formula  space group  system  functional  remark  result
CdCu2Se3SiTe  Cm  (11-2) face  DFT (r2SCAN)  -  surface energy γ 0.41 J m-2
F8Fe3Li2  C2/m  -  hybrid DFT (HSE06)  the magnetic order is undecided  largest atomic magnetic moment 3.50 Bohr magnetons; magnetisation μ_0M 0.89 T
B2Li2S5  Cmcm  -  DFT (r2SCAN)  -  magnetic moment 0.00 μB/atom
AuCu3-type Tl3Y  -  (211) face  DFT (r2SCAN)  -  surface energy γ 0.66 J m-2
BiRuO4  P21/c  -  DFT (r2SCAN)  -  V/N 12.6 Å3/atom
Bi2GeO5  Pnma  -  r2SCAN+rVV10  -  mass per unit volume 8.51 g/cc; formation energy ΔE_cp relative to the most competing phases 93 meV per atom; crystal binding energy relative to isolated atoms 4.43 eV per atom
CdO6Sb2  P-31m  (0001) face  r2SCAN+rVV10  -  IP 7.38 eV
BaRe2O8·H2O  P-1  -  r2SCANh  -  magnetic moment 0.00 μB/atom
FeMn5  Cmmm  (021) face  DFT (r2SCAN)  -  surface energy γ 2.02 J m-2
Pd5Se2Sn  I4/mmm  -  DFT (r2SCAN)  -  ħω_p (r²SCAN) 2.92 eV; r2SCAN square-wire resistivity ρ (w = 8 nm, T = 300 K) 51.2 μΩ-cm; phonon contribution to the resistivity at 77 K (Ziman formula, r2SCAN meta-GGA) 8.31 μΩ-cm; Drude relaxation time at 300 K (r2SCAN) 12.2 fs; phonon-limited temperature coefficient of resistivity α (r2SCAN, 300 K) 0.354 % per K; ρ_max/ρ_min over crystal directions in r2SCAN 4.92
CuIn3P2Se2  P-4m2  -  TASK  -  calculated energy difference ΔE_g between the smallest direct and fundamental band gaps in TASK 0.00 eV
MgSe8V4  F-43m  -  DFT (r2SCAN)  -  shear elastic modulus 31 GPa; modulus of elasticity 80 GPa